DFT results

CdCl6Ge2 (space group C2/m); DFT-LDA; conduction-band effective mass 0.66 m_0